DFT results

Calculations on ordered Sn0.0625Ge0.75Si0.1875 [P3m1] with BEEF-vdW yield a ΔH_f of 0.1 eV atom⁻¹. With LDA, we obtain for Pb2Rb2STe2 [C2/m] (remark: doubtful: it includes the strain energy of another functional's geometry) a ΔH_f of -0.6 eV atom⁻¹. Calculations on CuAgRhTa [F-43m] with r2SCAN+rVV10 yield a ΔH_f of 0.1 eV atom⁻¹. With MACE-MPA-0 (machine-learned potential), we obtain for ScGaK2O4 [P2/m] a ΔH_f of -2.3 eV atom⁻¹. Calculations on SnTlF3 [R-3] with rVV10 yield a ΔH_f of -2.2 eV atom⁻¹. With PBEsol, we obtain for GeSi7C8 [F-43m] a ΔH_f of -0.2 eV atom⁻¹. With r2SCAN, we obtain for ZnGe2O5 [C2/c] a ΔH_f of -1.7 eV atom⁻¹. With r2SCAN+SOC, we obtain for AgPt2B [R3m] (remark: doubtful: it includes the strain energy of another functional's geometry) a ΔH_f of -0.1 eV atom⁻¹. With PBEsol, we obtain for NiCdLa4O4 [Cmmm] a ΔH_f of -2.2 eV atom⁻¹. Calculations on Mg5AgLa [P4/mmm] with PBEsol yield a ΔH_f of -0.1 eV atom⁻¹. Calculations on GaIn4PSb4 [R3m] with PBEsol yield a ΔH_f of -0.1 eV atom⁻¹. Calculations on Ru2VTiSi4 [P4/mmm] with PBEsol yield a ΔH_f of -0.5 eV atom⁻¹.